First-principles data

[DFT-PBEsol] PdNi2Tl in P4/mmm: longitudinal acoustic velocity (polycrystalline average) = 4.314 km/s, transverse sound velocity v_t of the polycrystalline aggregate = 2.037 km/s, θ_D^el = 282.6 K
[DFT (LDA)] antiperovskite Li₃TeH: static relative permittivity = 16
[DFT-r2SCAN] hexagonal YPtAl in P6̄2m: cell volume per atom = 20 Å³ per atom
[SG4] orthorhombic Hf₂TiN₃ in Immm: cell volume per atom = 11 Å³ per atom
[DFT-r2SCAN] tetragonal InNi₂Sn in P4/mmm, lattice fixed to that of PdNi₂Sn: average nearest-neighbour interatomic distance = 2.674 angstrom, ⟨d⟩ from the In site to its 12 NNs = 2.690 angstrom
[rVV10] hexagonal MoWSe₂Te₂ in P6̄m2: electron effective mass = 0.48 m₀
[PET-OMAD-S (machine-learned potential)] tetragonal Pt₃AuZn₂ in P4/mmm: cell volume per atom = 15 Å³ per atom
[PET-OMat-S+D3(BJ) (machine-learned potential)] Cs2MoOF5 in I4mm, -2.4% biaxial strain in the (001) plane: cell volume per atom = 21 Å³ per atom
[DFT (LDA)] hexagonal VAuGa in P6̄2m (remark: not the ground state; doubtful: it includes the strain energy of another functional's geometry): formation energy from the elements = 0.0 eV per atom
[DFT-r2SCAN] tetragonal MgLaY in I4mm, [110]–[001] shear strain: +3.38%: average nearest-neighbour interatomic distance = 3.344 angstrom, shortest Mg–neighbor distance in the first coordination shell = 3.230 angstrom, longest center-to-vertex distance in the Mg coordination polyhedron = 4.001 angstrom
[DFT-PBEsol] rhombohedral Mg₂Sc₂Ag₃ in R3̄m: cell volume per atom = 20 Å³ per atom
[DFT-r2SCAN] CaPb2SnTe4 in P2/m, +2.4% uniaxial strain along [001], other dimensions held (remark: without LO-TO splitting): highest optical phonon frequency at Γ = 164 cm⁻¹
[DFT-r2SCAN] triclinic Cs₂Ag₂HfSe₃S in P1: cell volume per atom = 32 Å³ per atom
[r²SCAN+D3(BJ)-ATM] tetragonal Hf₃SnO₈ in I4̄2m, +2.4% isotropic strain within the (001) plane: softest optical mode frequency at q = 0 (negative if unstable) = 40.87 cm⁻¹, one-third of the trace of the high-frequency dielectric tensor = 4.730, long-wavelength index of refraction (isotropic average) = 2.175, optical birefringence (extraordinary minus ordinary) = -0.124
[SevenNet-0 (machine-learned potential)] Sc3Au2Rh in P4/mmm: VRH shear modulus G = 14.57 GPa, aggregate Young's modulus Y (VRH) = 41.91 GPa, elastic tensor component C11 = 121.0 GPa, elastic tensor component C12 = 104.4 GPa, elastic tensor component C13 = 111.1 GPa, elastic tensor component C33 = 133.2 GPa
[PET-OMAD-S (machine-learned potential)] Cs4H2ClBr in P2/m, at 6 GPa (remark: without LO-TO splitting): highest optical phonon frequency at Γ = 806 cm⁻¹